hexagonal Nb$_{2}$AuC (space group P6$_{3}$/mmc), +2% biaxial strain in the (11-20) plane | vdW-DF-cx | density of states within about 0.2 eV of the Fermi energy 0.541 states/eV per atom
tetragonal Sr$_{2}$ZrNbO$_{6}$ (space group I4/m) | TM | calculated band gap E$_{g}$ 0.00 eV
rhombohedral PbCdSTe (space group R3m) | SCAN | hole conductivity effective mass (directional harmonic mean) 0.339 mₑ
rhombohedral BeHg$_{3}$S$_{2}$Se$_{2}$ (space group R3m) | PBEsol | density ρ 7.179 g/cc | average distance from each atom to its closest neighbor 2.406 Å | lattice parameter a 4.057 Å | lattice constant c 40.55 Å | average of the 4 shortest interatomic distances from the Hg site 2.570 Å